Relaxed structures from a DFT study of these cases:
- an O vacancy with added SH near the interface of amorphous SiO2 on amorphous InGaZnO4
- an O vacancy near the interface of amorphous SiO2 on amorphous InGaZnO4

They can include metastable forms and reference structures, such as a clean host or a free molecule. Learned potentials proposed many of the starting structures, and made any amorphous part.

A periodic cell (Ga20HIn20O149SSi35Zn20, charge +1), relaxed in r2SCAN:
246
Lattice="11 0 0 0 11 0 0 0 26.3236" pbc="T T T"
Si 9.32 10.09 0.121
O 4.746 10.293 0.078
O 7.626 9.978 0.189
O 6.724 1.902 0.402
O 9.771 0.559 0.462
O 1.556 7.481 0.517
Zn 8.84 2.155 0.611
O 4.644 3.759 0.585
Zn 0.457 5.791 0.58
Ga 6.282 0.168 0.722
O 2.162 2.5 0.735
O 2.093 10.419 0.814
In 5.411 5.811 0.916
O 9.55 6.027 0.996
O 6.639 7.488 1.164
O 10.008 9.047 1.188
In 8.636 7.576 1.895
Ga 0.934 8.737 1.886
Zn 3.018 3.886 1.959
In 1.908 1.004 2.196
O 9.076 3.23 2.191
O 1.088 4.74 2.186
O 6.066 10.801 2.489
O 4.321 5.426 2.675
Zn 4.634 9.387 2.672
O 2.741 8.466 2.822
Ga 10.721 3.616 2.858
O 10.995 7.49 3.085
O 0.754 10.255 3.149
O 6.031 2.86 3.151
O 3.526 10.943 3.327
O 0.505 2.04 3.369
O 3.183 2.556 3.437
Zn 7.887 2.494 3.481
Zn 3.697 7.008 3.738
O 8.188 8.557 3.674
Ga 5.578 4.528 3.763
Zn 7.432 10.3 3.831
O 7.041 5.644 3.9
Zn 0.836 5.919 3.879
In 5.054 1.226 3.983
Ga 2.276 9.835 4.143
O 8.593 0.821 4.216
O 5.166 8.245 4.25
O 10.396 4.54 4.491
In 10.668 0.604 4.656
Zn 6.87 7.425 4.847
In 9.991 8.183 4.785
O 2.447 6.149 4.932
Ga 2.568 2.224 5.146
O 6.206 10.926 5.266
O 1.779 0.575 5.408
O 4.801 4.603 5.439
In 8.427 4.942 5.352
O 7.331 3.134 5.544
O 2.679 9.016 5.706
O 8.624 6.956 5.848
O 10.586 9.843 5.781
O 4.28 1.923 5.911
Zn 5.074 9.357 5.934
O 0.225 7.007 6.104
In 7.935 1.205 6.329
O 10.12 1.856 6.308
O 1.895 3.561 6.288
Zn 10.887 3.648 6.291
Ga 3.186 4.982 6.26
Ga 1.932 7.522 6.499
Ga 5.678 3.489 6.682
O 6.255 7.994 6.917
In 2.02 10.496 7.242
O 9.482 4.756 7.252
O 3.075 6.384 7.437
Ga 10.021 6.609 7.483
O 4.276 10.204 7.529
O 8.186 10.515 7.522
Ga 4.526 1.029 7.643
O 6.183 1.841 7.602
O 6.638 4.875 7.602
Zn 10.054 9.81 7.654
O 4.042 3.896 7.904
Ga 7.541 8.838 7.933
Zn 5.673 6.58 8.163
O 1.605 8.62 8.169
O 2.768 1.276 8.261
Zn 10.387 1.649 8.314
O 9.228 8.093 8.295
Ga 2.405 3.064 8.421
O 8.521 2.21 8.485
O 0.349 10.989 8.458
Ga 8.003 4.013 8.565
O 0.575 3.231 8.748
O 0.415 6.145 8.759
O 4.353 7.714 9.348
Ga 6.885 1.468 9.406
In 2.303 6.968 9.38
O 6.842 9.124 9.642
In 4.774 9.7 9.633
O 5.061 0.78 9.672
Ga 10.839 4.666 9.654
Zn 4.862 4.067 9.813
O 9.006 4.953 9.827
O 6.653 3.302 9.961
Zn 0.921 9.638 9.954
O 6.385 6.234 10.146
O 3.11 3.107 10.259
O 3.628 5.617 10.646
O 2.881 10.11 10.7
O 10.28 10.313 10.795
O 7.656 0.679 10.915
In 3.084 1.146 10.855
Ga 8.018 6.044 10.948
Ga 4.903 6.922 10.985
In 8.347 9.598 11.007
O 1.441 8.017 11.086
O 0.589 4.972 11.323
O 9.721 2.548 11.43
O 9.066 7.434 11.542
Zn 2.466 4.337 11.608
Ga 10.478 0.894 11.729
O 1.215 1.506 11.888
In 7.679 2.621 11.876
O 4.79 8.428 12.055
In 0.213 6.906 12.338
O 5.65 2.485 12.503
Zn 10.652 3.813 12.628
In 2.717 8.991 12.693
S 7.662 4.918 12.842
O 3.553 0.92 12.948
O 7.597 9.305 12.995
O 9.855 0.012 13.339
Si 5.013 1.359 13.523
O 2.474 4.25 13.509
O 4.583 5.729 13.457
O 2.189 6.957 13.451
Zn 8.558 7.706 13.539
O 5.923 0.015 13.576
Ga 5.757 9.092 13.566
O 10.421 5.51 13.703
O 10.443 8.368 13.681
Zn 7.878 0.131 13.843
H 5.163 6.44 13.848
O 1.319 10.245 13.782
In 1.736 1.53 13.957
O 8.156 2.045 14.105
O 10.832 2.578 14.103
Si 2.984 5.681 14.065
Si 10.766 9.882 14.121
In 5.763 3.933 14.279
O 6.369 7.494 14.432
O 4.042 9.196 14.498
O 4.897 2.193 14.889
Si 9.465 2.513 14.985
Si 9.809 5.451 15.197
O 8.614 6.617 15.331
O 9.155 4.015 15.524
O 3.234 5.743 15.657
Si 6.965 6.609 15.68
O 10.288 10.026 15.676
O 6.367 5.147 15.753
O 2.034 1.881 15.894
Si 4.038 9.633 16.086
O 9.731 1.542 16.247
O 0.006 5.74 16.217
O 5.361 10.546 16.261
O 7.854 10.796 16.449
O 2.719 10.432 16.533
Si 9.464 0.006 16.668
O 4.293 3.738 17.034
Si 2.416 0.937 17.12
Si 3.497 5.13 17.14
O 6.674 7.34 17.086
O 4.243 8.382 17.07
Si 6.46 0.191 17.237
O 6.239 1.791 17.367
Si 0.508 5.527 17.727
O 2.02 4.939 17.788
Si 4.883 2.523 17.92
Si 5.271 7.46 17.911
O 3.723 1.401 17.977
O 4.441 6.082 18.058
O 1.215 0.891 18.195
O 9.877 10.733 18.193
O 0.492 7.014 18.364
O 10.496 4.548 18.524
O 6.427 10.549 18.721
Si 10.881 0.688 19.055
O 10.041 2.052 19.292
O 5.739 8.084 19.334
O 5.283 3.101 19.384
O 2.561 8.1 19.64
Si 10.294 3.559 19.787
Si 1.111 7.388 19.794
Si 5.847 9.614 19.905
O 4.316 9.96 20.323
O 0.261 0.032 20.47
O 3.095 4.027 20.451
O 1.297 6.03 20.637
O 0.134 8.407 20.575
O 0.629 3.506 20.685
Si 4.677 3.854 20.665
O 9.072 4.09 20.727
O 5.26 5.358 20.865
Si 3.312 8.828 20.887
Si 1.742 4.564 21.121
O 6.708 9.785 21.252
Si 0.597 9.746 21.373
O 2.172 9.598 21.739
O 4.049 7.663 21.757
O 4.952 2.998 22.007
Si 5.01 6.4 22.078
Si 8.804 3.956 22.316
O 6.476 6.947 22.438
O 7.519 3.03 22.581
O 1.899 4.671 22.718
O 10.815 9.863 22.758
Si 6.731 10.363 22.787
O 6.044 0.825 22.879
O 8.896 8.045 22.861
Si 6.079 2.423 23.006
O 10.149 3.41 23.021
O 8.539 5.407 23.059
O 8.308 10.606 23.116
Si 7.85 6.886 23.242
O 4.36 5.546 23.325
Si 9.42 9.486 23.432
O 6.064 9.358 23.84
Si 2.914 5.043 23.904
O 5.727 2.876 24.526
Si 10.571 3.426 24.59
O 2.358 6.338 24.723
O 0.739 2.337 24.831
O 2.972 3.69 24.811
O 7.576 6.934 24.852
O 9.687 9.424 25.015
O 2.992 0.913 25.136
O 2.834 9.079 25.073
O 10.91 4.918 25.181
O 9.135 3.163 25.341
Si 2.247 2.359 25.438
In 8.709 5.264 25.631
In 6.184 8.46 25.645
Si 2.753 7.568 25.703
Si 3.148 10.464 25.899
Si 5.937 3.215 26.091
O 4.309 7.278 26.18
O 6.871 4.554 26.298

A periodic cell (Ga20HIn20O149SSi35Zn20, charge +1), relaxed in r2SCAN:
246
Lattice="11 0 0 0 11 0 0 0 26.3236" pbc="T T T"
Si 9.315 10.091 0.121
O 4.735 10.291 0.097
O 7.622 9.98 0.192
O 6.72 1.899 0.403
O 9.77 0.561 0.452
O 1.552 7.484 0.515
Zn 8.835 2.154 0.598
O 4.643 3.76 0.577
Zn 0.457 5.795 0.572
Ga 6.275 0.167 0.729
O 2.158 2.506 0.731
O 2.075 10.422 0.809
In 5.411 5.809 0.922
O 9.552 6.03 0.998
O 6.646 7.482 1.164
O 10.002 9.052 1.192
In 8.639 7.577 1.904
Ga 0.924 8.745 1.881
Zn 3.01 3.889 1.958
In 1.889 1.012 2.191
O 9.058 3.236 2.178
O 1.078 4.744 2.182
O 6.06 10.807 2.497
O 4.31 5.424 2.673
Zn 4.62 9.396 2.666
Ga 10.702 3.626 2.845
O 2.72 8.473 2.82
O 10.976 7.497 3.082
O 0.737 10.264 3.143
O 6.019 2.86 3.161
O 3.511 10.951 3.311
O 0.475 2.044 3.35
O 3.163 2.564 3.438
Zn 7.873 2.486 3.462
Zn 3.682 7.012 3.728
O 8.173 8.56 3.681
Ga 5.562 4.528 3.769
O 7.023 5.649 3.901
Zn 0.824 5.926 3.869
Zn 7.407 10.298 3.856
In 5.036 1.226 3.99
Ga 2.259 9.85 4.135
O 8.568 0.83 4.228
O 5.146 8.249 4.238
O 10.375 4.551 4.477
In 10.651 0.615 4.652
In 9.979 8.193 4.783
O 2.429 6.16 4.928
Zn 6.84 7.425 4.854
Ga 2.559 2.239 5.153
In 8.413 4.954 5.343
O 6.172 10.92 5.28
O 1.764 0.589 5.395
O 4.777 4.602 5.437
O 7.303 3.159 5.574
O 2.678 9.035 5.697
O 10.606 9.847 5.774
O 4.265 1.921 5.913
O 8.61 6.97 5.854
Zn 5.029 9.343 5.943
O 0.215 7.015 6.1
In 7.917 1.23 6.34
O 10.111 1.871 6.303
O 1.873 3.579 6.285
Zn 10.871 3.662 6.272
Ga 3.172 4.999 6.268
Ga 1.924 7.539 6.477
Ga 5.651 3.509 6.698
O 6.209 7.96 6.911
O 9.465 4.768 7.247
In 1.996 10.512 7.231
O 3.092 6.429 7.417
Ga 10.008 6.621 7.477
O 8.186 10.5 7.463
Ga 4.508 1 7.641
O 6.144 1.846 7.62
Zn 10.049 9.817 7.64
O 4.255 10.179 7.56
O 6.579 4.901 7.654
O 4.002 3.912 7.892
Ga 7.522 8.827 7.859
O 2.753 1.278 8.234
O 1.58 8.637 8.154
Zn 10.367 1.673 8.312
Zn 5.594 6.637 8.28
O 9.21 8.104 8.291
Ga 2.385 3.058 8.422
O 0.324 0.008 8.458
O 8.493 2.222 8.458
Ga 7.974 4.026 8.551
O 0.559 3.244 8.775
O 0.396 6.162 8.761
Ga 6.839 1.492 9.413
In 2.303 6.984 9.356
O 4.324 7.695 9.484
Ga 10.802 4.691 9.647
O 6.833 9.105 9.57
O 5.041 0.75 9.701
In 4.76 9.662 9.699
Zn 4.861 4.105 9.767
O 8.966 4.975 9.817
Zn 0.947 9.641 9.93
O 6.644 3.318 9.962
O 3.108 3.079 10.248
O 6.278 6.209 10.273
O 3.541 5.583 10.528
O 2.83 10.148 10.742
O 10.31 10.263 10.81
O 7.671 0.703 10.875
In 3.125 1.161 10.91
Ga 7.973 6.081 10.921
In 8.345 9.626 10.868
O 1.44 8.016 11.073
O 0.525 4.979 11.342
Ga 4.794 6.782 11.26
O 9.752 2.49 11.392
O 9.064 7.425 11.546
Zn 2.487 4.352 11.559
Ga 10.49 0.836 11.727
In 7.714 2.642 11.864
O 1.197 1.582 11.971
O 4.769 8.5 12.056
In 0.178 6.931 12.297
O 5.669 2.504 12.443
Zn 0.063 3.486 12.49
In 2.717 8.984 12.704
S 7.647 4.94 12.82
O 7.548 9.451 12.798
O 3.573 0.967 12.999
O 4.465 5.779 13.109
H 9.397 5.241 13.292
O 9.89 0.01 13.359
O 2.326 4.29 13.448
Si 5.045 1.456 13.542
O 2.099 6.992 13.469
Zn 8.487 7.892 13.501
Ga 5.754 9.16 13.553
O 5.919 0.091 13.683
Zn 7.884 0.18 13.72
O 10.398 8.354 13.689
O 10.267 5.506 13.757
O 1.323 10.22 13.806
Si 3.002 5.708 13.92
O 8.226 2.057 14.038
In 1.768 1.463 14.052
In 5.571 4.188 14.135
Si 10.766 9.861 14.143
O 10.89 2.606 14.165
O 6.703 7.754 14.448
O 4.061 9.198 14.523
O 4.902 2.385 14.839
Si 9.488 2.502 14.98
Si 9.77 5.432 15.365
O 3.382 5.648 15.506
O 8.652 6.59 15.547
O 9.139 3.979 15.582
O 6.288 5.311 15.639
Si 6.994 6.72 15.691
O 10.298 9.991 15.694
O 2.063 1.945 15.958
Si 4.041 9.661 16.102
O 9.737 1.507 16.225
O 0.102 5.686 16.185
O 5.362 10.564 16.301
O 2.725 10.492 16.513
O 7.87 10.757 16.501
Si 9.473 10.981 16.679
O 4.389 3.739 17.036
Si 3.587 5.123 17.041
O 6.642 7.438 17.09
O 4.189 8.425 17.113
Si 2.453 0.976 17.165
Si 6.483 0.178 17.268
O 6.29 1.781 17.385
O 2.111 4.934 17.695
Si 0.606 5.508 17.709
Si 4.947 2.531 17.936
Si 5.246 7.501 17.917
O 3.77 1.421 18.009
O 4.461 6.098 17.998
O 1.26 0.907 18.247
O 9.924 10.729 18.196
O 0.57 7.003 18.327
O 10.586 4.54 18.51
O 6.431 10.548 18.757
Si 10.904 0.693 19.07
O 10.06 2.058 19.283
O 5.341 3.112 19.4
O 5.704 8.088 19.36
O 2.594 8.105 19.653
Si 10.332 3.561 19.779
Si 1.148 7.384 19.776
Si 5.845 9.615 19.936
O 3.113 4.004 20.433
O 4.323 9.978 20.372
O 0.254 0.03 20.488
O 0.155 8.396 20.547
O 1.324 6.014 20.602
O 0.652 3.494 20.695
Si 4.696 3.858 20.666
O 9.106 4.108 20.706
O 5.247 5.373 20.869
Si 3.321 8.835 20.914
Si 1.77 4.555 21.111
O 6.719 9.774 21.275
Si 0.595 9.732 21.371
O 4.044 7.668 21.792
O 2.166 9.593 21.752
O 4.962 3.01 22.014
Si 5.011 6.406 22.092
Si 8.819 3.963 22.293
O 6.479 6.957 22.436
O 7.535 3.03 22.546
O 1.928 4.686 22.706
O 10.813 9.836 22.756
Si 6.737 10.367 22.803
O 6.056 0.833 22.881
O 8.893 8.043 22.863
Si 6.098 2.431 23
O 10.158 3.417 23.01
O 8.541 5.407 23.039
O 8.314 10.607 23.134
Si 7.852 6.881 23.239
O 4.38 5.549 23.345
Si 9.419 9.478 23.438
Si 2.929 5.043 23.907
O 6.061 9.371 23.859
O 5.76 2.893 24.52
Si 10.571 3.429 24.581
O 2.364 6.332 24.729
O 0.738 2.34 24.825
O 2.976 3.683 24.802
O 7.575 6.923 24.849
O 9.687 9.414 25.021
O 2.99 0.911 25.138
O 2.834 9.078 25.076
O 10.906 4.921 25.176
O 9.133 3.164 25.328
Si 2.246 2.358 25.434
In 8.709 5.262 25.638
Si 2.755 7.567 25.706
In 6.188 8.455 25.651
Si 3.141 10.463 25.904
Si 5.943 3.217 26.092
O 4.309 7.28 26.189
O 6.879 4.551 26.32

A periodic cell (Ga20HIn20O149SSi35Zn20, charge +2, net moment 1 μB), relaxed in r2SCAN:
246
Lattice="11 0 0 0 11 0 0 0 26.3236" pbc="T T T"
O 6.896 4.547 0.003
Si 9.334 10.091 0.12
O 4.746 10.278 0.087
O 7.64 9.98 0.194
O 6.737 1.895 0.412
O 9.797 0.552 0.482
O 1.567 7.469 0.505
Zn 8.853 2.143 0.571
O 4.658 3.754 0.58
Zn 0.471 5.784 0.563
Ga 6.282 0.16 0.72
O 2.163 2.5 0.725
O 2.085 10.408 0.804
In 5.419 5.807 0.918
O 9.568 6.011 1
O 6.657 7.477 1.151
O 10.018 9.035 1.177
Zn 3.015 3.881 1.948
In 8.647 7.568 1.882
Ga 0.926 8.734 1.865
In 1.873 1.001 2.174
O 9.077 3.223 2.159
O 1.084 4.736 2.185
O 6.037 10.813 2.489
Zn 4.596 9.402 2.646
O 4.3 5.427 2.666
Ga 10.713 3.616 2.841
O 2.71 8.469 2.816
O 10.979 7.487 3.075
O 0.719 10.257 3.139
O 6.018 2.86 3.17
O 3.488 10.952 3.318
O 0.497 2.046 3.38
Zn 7.865 2.465 3.403
O 3.165 2.566 3.44
Zn 3.674 7.011 3.722
O 8.17 8.558 3.659
Ga 5.546 4.528 3.761
Zn 7.396 10.294 3.818
O 7.005 5.652 3.88
Zn 0.82 5.918 3.861
In 5.011 1.234 3.983
Ga 2.241 9.842 4.13
O 8.552 0.831 4.203
O 5.133 8.261 4.227
O 10.371 4.532 4.479
In 10.628 0.605 4.643
Zn 6.838 7.437 4.819
In 9.975 8.185 4.764
O 2.419 6.156 4.938
Ga 2.51 2.219 5.131
In 8.406 4.94 5.292
O 6.176 10.935 5.263
O 1.724 0.571 5.413
O 4.764 4.601 5.432
O 7.282 3.169 5.606
O 2.647 9.03 5.693
O 8.608 6.949 5.826
O 10.514 9.852 5.779
O 4.214 1.909 5.916
Zn 5.027 9.374 5.919
O 0.213 7.012 6.093
Ga 3.142 4.965 6.249
In 7.872 1.198 6.308
O 10.061 1.838 6.316
O 1.829 3.562 6.283
Zn 10.82 3.63 6.279
Ga 1.929 7.524 6.475
Ga 5.626 3.495 6.688
O 6.193 7.983 6.876
O 9.407 4.763 7.245
In 1.956 10.485 7.243
O 3.181 6.434 7.399
Ga 9.976 6.617 7.439
O 4.226 10.168 7.55
Ga 4.457 0.993 7.64
O 6.105 1.83 7.589
Zn 9.964 9.817 7.635
O 8.088 10.519 7.561
O 6.472 4.902 7.707
O 3.948 3.912 7.874
Ga 7.468 8.798 7.926
Zn 5.296 6.614 7.982
O 1.577 8.598 8.149
O 2.698 1.261 8.262
Zn 10.316 1.635 8.32
O 9.176 8.083 8.28
Ga 2.337 3.055 8.402
O 8.455 2.242 8.488
Ga 7.935 4.048 8.521
O 0.27 10.958 8.476
O 0.395 6.124 8.711
O 0.507 3.213 8.778
Ga 6.813 1.441 9.34
In 2.26 6.986 9.372
O 4.341 7.666 9.431
Ga 10.775 4.685 9.626
O 4.998 0.741 9.671
O 6.817 9.043 9.655
In 4.743 9.657 9.703
Zn 4.819 4.172 9.756
O 8.934 4.94 9.831
O 6.552 3.261 9.97
Zn 0.87 9.651 9.974
O 3.08 3.104 10.222
O 6.259 6.043 10.471
O 3.454 5.624 10.605
O 2.79 10.129 10.711
In 3.013 1.153 10.818
O 7.567 0.672 10.858
Ga 8 6.087 10.946
In 8.332 9.646 10.942
O 10.287 10.341 10.917
O 1.373 8.007 11.082
Ga 4.776 6.839 11.163
O 0.459 4.967 11.344
Zn 2.333 4.309 11.521
O 9.048 7.465 11.533
O 9.623 2.459 11.571
In 7.585 2.631 11.74
Ga 10.529 0.88 11.896
O 1.2 1.658 11.983
O 4.732 8.539 11.992
In 0.139 6.922 12.352
Zn 10.533 3.794 12.621
In 2.664 8.966 12.687
O 3.589 1.172 12.877
O 5.893 2.639 12.911
S 7.804 4.914 12.899
O 7.579 9.398 12.921
O 4.515 5.938 13.126
O 2.1 6.887 13.444
O 5.917 0.064 13.534
O 9.851 0.058 13.496
O 2.479 4.209 13.457
Zn 8.487 7.794 13.525
Ga 5.747 9.134 13.49
Si 5.024 1.419 13.575
O 10.198 5.483 13.704
H 5.244 6.247 13.7
O 10.36 8.36 13.732
O 1.307 10.165 13.728
Zn 7.877 0.16 13.841
In 1.919 2.037 13.975
Si 3.05 5.666 13.951
O 10.82 2.683 14.193
Si 10.79 9.862 14.179
O 6.518 7.518 14.311
O 8.124 2.039 14.511
O 4.095 9.215 14.484
O 4.789 1.993 15.053
Si 9.566 2.515 15.191
In 6.415 3.228 15.152
Si 9.772 5.455 15.284
O 3.425 5.683 15.52
O 8.613 6.6 15.467
O 6.322 5.163 15.575
Si 6.957 6.617 15.614
O 9.133 4.014 15.707
O 10.379 9.985 15.758
O 2.023 2.06 15.966
Si 4.084 9.699 16.054
O 0.08 5.711 16.159
O 5.48 10.504 16.283
O 9.92 1.516 16.393
O 2.798 10.584 16.413
O 7.961 10.828 16.541
Si 9.583 10.968 16.759
O 4.473 3.768 17.041
Si 3.6 5.136 17.044
O 6.577 7.376 16.973
Si 2.457 1.026 17.102
O 4.161 8.458 17.073
Si 6.54 0.201 17.259
O 6.31 1.854 17.286
O 2.114 4.902 17.645
Si 0.608 5.502 17.675
Si 5.225 7.536 17.864
O 3.778 1.436 17.987
Si 4.937 2.534 17.974
O 4.445 6.13 18.003
O 1.291 0.884 18.203
O 0.607 6.989 18.308
O 9.978 10.679 18.282
O 10.606 4.522 18.485
O 6.428 10.69 18.78
Si 10.977 0.682 19.1
O 10.117 2.04 19.301
O 5.772 8.168 19.253
O 5.38 3.071 19.424
O 2.632 8.108 19.627
Si 10.372 3.556 19.773
Si 1.183 7.389 19.755
Si 5.869 9.665 19.914
O 3.162 4.027 20.405
O 4.341 9.98 20.353
O 0.384 0.051 20.514
O 0.197 8.415 20.52
O 1.363 6.026 20.591
O 0.701 3.504 20.673
Si 4.733 3.847 20.688
O 9.14 4.099 20.691
O 5.323 5.345 20.872
Si 3.362 8.817 20.899
Si 1.813 4.568 21.095
O 6.745 9.785 21.251
Si 0.656 9.723 21.38
O 4.111 7.645 21.74
O 2.218 9.54 21.776
O 4.969 2.991 22.029
Si 5.067 6.39 22.087
Si 8.845 3.959 22.28
O 6.526 6.956 22.431
O 7.548 3.041 22.528
O 1.975 4.678 22.687
O 10.856 9.829 22.752
Si 6.775 10.365 22.788
O 6.092 0.829 22.878
O 8.937 8.04 22.86
Si 6.125 2.426 23.006
O 10.183 3.403 22.993
O 8.581 5.404 23.028
O 8.355 10.606 23.099
Si 7.898 6.878 23.236
O 4.417 5.544 23.336
Si 9.457 9.48 23.428
O 6.106 9.364 23.842
Si 2.963 5.036 23.899
O 5.789 2.886 24.525
Si 10.589 3.419 24.567
O 2.389 6.324 24.714
O 0.756 2.332 24.813
O 2.999 3.677 24.797
O 7.612 6.918 24.844
O 9.708 9.436 25.013
O 3.005 0.905 25.137
O 2.844 9.07 25.067
O 10.922 4.908 25.169
O 9.145 3.152 25.305
Si 2.262 2.353 25.426
In 8.726 5.248 25.635
In 6.209 8.447 25.636
Si 2.769 7.558 25.696
Si 3.151 10.453 25.896
Si 5.961 3.213 26.098
O 4.325 7.276 26.179

A periodic cell (Ga20HIn20O149SSi35Zn20, charge +3), relaxed in r2SCAN:
246
Lattice="11 0 0 0 11 0 0 0 26.3236" pbc="T T T"
O 6.894 4.54 0.027
Si 9.327 10.085 0.101
O 4.713 10.273 0.147
O 7.632 9.981 0.188
O 6.736 1.898 0.43
O 9.802 0.544 0.461
Zn 8.863 2.133 0.522
Zn 0.472 5.795 0.534
O 1.57 7.47 0.501
O 4.649 3.753 0.589
Ga 6.277 0.159 0.717
O 2.144 2.504 0.719
O 2.041 10.395 0.797
In 5.423 5.81 0.921
O 9.573 6.014 1.002
O 6.662 7.481 1.155
O 10.019 9.039 1.163
Ga 0.927 8.762 1.835
Zn 3.025 3.887 1.93
In 8.653 7.577 1.88
O 9.12 3.223 2.109
In 1.854 1.009 2.157
O 1.103 4.755 2.168
O 6.046 10.852 2.497
Zn 4.584 9.442 2.591
O 4.314 5.444 2.677
Ga 10.735 3.636 2.82
O 2.705 8.494 2.804
O 10.988 7.513 3.067
O 0.71 10.284 3.14
O 6.056 2.893 3.217
Zn 7.889 2.449 3.303
O 3.477 10.987 3.296
O 0.527 2.082 3.403
O 3.196 2.609 3.445
Zn 3.687 7.043 3.698
O 8.184 8.588 3.658
Ga 5.559 4.561 3.779
Zn 0.85 5.946 3.816
Zn 7.397 10.321 3.822
O 7.019 5.687 3.874
In 5.007 1.265 3.974
Ga 2.243 9.861 4.11
O 8.555 0.87 4.205
O 5.135 8.309 4.19
O 10.383 4.56 4.46
In 10.633 0.63 4.642
Zn 6.842 7.475 4.783
In 9.993 8.208 4.756
O 2.428 6.191 4.93
Ga 2.507 2.248 5.115
In 8.429 4.972 5.265
O 6.178 10.982 5.267
O 1.728 0.603 5.413
O 4.79 4.664 5.462
O 7.286 3.251 5.709
O 2.663 9.069 5.685
O 8.632 6.974 5.832
O 10.545 9.872 5.776
O 4.211 1.943 5.917
Zn 5.021 9.415 5.881
O 0.234 7.05 6.111
Zn 10.822 3.656 6.247
Ga 3.138 4.988 6.232
In 7.864 1.25 6.304
O 10.064 1.869 6.317
O 1.828 3.588 6.285
Ga 1.952 7.559 6.455
Ga 5.627 3.544 6.723
O 6.202 8.011 6.812
In 1.956 10.52 7.228
O 9.421 4.799 7.257
O 3.206 6.468 7.381
Ga 9.991 6.652 7.437
O 4.244 10.186 7.547
O 8.097 10.544 7.534
Ga 4.461 1.013 7.617
O 6.094 1.868 7.619
Zn 9.967 9.856 7.617
O 6.428 4.939 7.832
O 3.937 3.945 7.882
Zn 5.275 6.653 7.885
Ga 7.478 8.817 7.864
O 1.639 8.631 8.166
O 2.713 1.279 8.278
Zn 10.32 1.666 8.316
O 9.184 8.116 8.28
Ga 2.343 3.073 8.402
O 8.457 2.271 8.492
Ga 7.968 4.079 8.499
O 0.275 10.983 8.474
O 0.42 6.167 8.746
O 0.522 3.228 8.814
Ga 6.806 1.483 9.36
In 2.331 6.995 9.354
O 4.442 7.641 9.439
Ga 10.807 4.713 9.63
O 6.829 9.034 9.601
O 5.009 0.747 9.697
Zn 4.859 4.191 9.741
In 4.757 9.663 9.679
O 8.963 4.923 9.857
Zn 0.926 9.644 9.933
O 6.577 3.279 10.027
O 3.078 3.132 10.232
O 3.523 5.643 10.61
O 2.807 10.16 10.731
O 7.596 0.699 10.848
In 3.058 1.18 10.81
O 6.353 5.951 10.829
In 8.361 9.693 10.814
O 10.348 10.281 10.924
Ga 8.117 6.135 10.953
O 1.453 8.001 11.068
Ga 4.84 6.848 11.204
O 0.468 4.982 11.393
Zn 2.423 4.364 11.543
O 9.161 7.519 11.481
O 9.671 2.368 11.578
In 7.666 2.666 11.75
Ga 10.578 0.786 11.929
O 4.734 8.544 11.997
O 1.195 1.695 12.078
In 0.156 6.957 12.291
Zn 10.859 3.535 12.519
In 2.69 8.951 12.684
O 7.546 9.451 12.755
O 3.647 1.308 12.852
O 6.009 2.731 12.954
S 8.231 5.048 13.043
O 4.442 5.94 13.22
O 5.92 0.117 13.523
O 2.397 4.21 13.48
O 2.031 6.87 13.467
Zn 8.46 7.91 13.452
Ga 5.753 9.181 13.47
O 9.874 10.987 13.519
Si 5.086 1.51 13.562
Zn 7.888 0.166 13.712
O 9.822 5.325 13.716
O 1.294 10.07 13.739
H 5.205 5.682 13.786
O 10.336 8.26 13.774
In 2.006 2.066 14.048
Si 2.981 5.664 14.005
Si 10.788 9.775 14.215
O 10.836 2.738 14.268
O 6.691 7.711 14.377
O 8.148 1.976 14.486
O 4.106 9.245 14.466
O 4.809 2.067 15.04
Si 9.567 2.432 15.203
In 6.49 3.225 15.247
O 6.204 5.226 15.229
Si 9.62 5.329 15.431
O 3.318 5.65 15.576
Si 6.897 6.633 15.593
O 8.54 6.48 15.701
O 8.992 3.877 15.813
O 10.352 9.881 15.781
O 2.039 2.124 16.026
Si 4.079 9.728 16.038
O 0.045 5.545 16.096
O 5.479 10.521 16.283
O 9.959 1.419 16.372
O 2.802 10.641 16.37
O 7.961 10.793 16.606
Si 9.584 10.89 16.783
O 6.423 7.236 16.986
O 4.102 8.482 17.049
Si 2.468 1.049 17.129
O 4.537 3.812 17.079
Si 3.533 5.099 17.09
Si 6.536 0.196 17.279
O 6.33 1.867 17.282
O 2.055 4.76 17.658
Si 0.575 5.416 17.651
Si 5.104 7.527 17.882
O 3.799 1.452 17.995
Si 4.961 2.544 18
O 4.27 6.156 18.063
O 1.307 0.876 18.223
O 0.615 6.927 18.225
O 10.015 10.624 18.297
O 10.53 4.491 18.464
O 6.37 10.715 18.801
Si 10.987 0.655 19.11
O 5.708 8.186 19.232
O 10.105 2.004 19.288
O 5.401 3.049 19.456
O 2.602 8.104 19.58
Si 1.161 7.364 19.687
Si 10.339 3.522 19.766
Si 5.807 9.672 19.92
O 3.156 4.002 20.401
O 0.162 8.388 20.441
O 4.279 9.978 20.356
O 0.391 0.029 20.522
O 1.352 6.005 20.529
O 0.685 3.497 20.64
Si 4.724 3.827 20.708
O 9.105 4.056 20.681
O 5.32 5.323 20.872
Si 3.319 8.786 20.878
Si 1.799 4.558 21.07
O 6.684 9.772 21.257
Si 0.618 9.669 21.352
O 4.081 7.611 21.698
O 2.167 9.46 21.776
O 4.946 2.979 22.054
Si 5.044 6.374 22.077
Si 8.82 3.931 22.274
O 6.493 6.955 22.433
O 7.533 3.002 22.531
O 1.951 4.691 22.663
O 10.809 9.78 22.716
Si 6.731 10.348 22.796
O 6.055 0.812 22.902
O 8.904 8.01 22.851
Si 6.107 2.408 23.022
O 10.176 3.398 22.971
O 8.542 5.376 23.009
O 8.314 10.576 23.096
Si 7.867 6.848 23.228
O 4.394 5.533 23.326
Si 9.419 9.45 23.413
Si 2.939 5.03 23.884
O 6.058 9.354 23.856
O 5.784 2.882 24.541
Si 10.577 3.419 24.545
O 2.377 6.316 24.713
O 0.738 2.326 24.807
O 2.978 3.669 24.78
O 7.591 6.89 24.839
O 9.686 9.417 24.997
O 2.991 0.897 25.148
O 2.846 9.065 25.067
O 10.909 4.905 25.157
O 9.125 3.156 25.272
Si 2.244 2.348 25.418
In 8.721 5.245 25.642
In 6.21 8.43 25.634
Si 2.77 7.55 25.688
Si 3.131 10.444 25.904
Si 5.955 3.212 26.11
O 4.325 7.267 26.175
